## NaNiCoF6 in Cm, #8
r2SCAN+U results
average volume per atom: 12.3 Å³ per atom

## LiAg2PS4 in I-42m, #121
DFT (r2SCAN) results
average volume per atom: 21.3 Å³ per atom

## Be3B2O6 in C2
DFT (r2SCAN) results
average volume per atom: 6.9 Å³ per atom

## K2InIO6 in R3, #146
DFT-PBE results
average volume per atom: 16.5 Å³ per atom

## V3O7 in I-4, #82
DFT-PBE results
average volume per atom: 32.4 Å³ per atom

## CsRbPbI6 in F-43m
r2SCAN+rVV10 results
average volume per atom: 43.9 Å³ per atom

## Mn(OH)3·H2O in Pc, #7
DFT (r2SCAN) results
average volume per atom: 7.2 Å³ per atom

## NaTl2 in Fd-3m
DFT (r2SCAN) results
average volume per atom: 31.4 Å³ per atom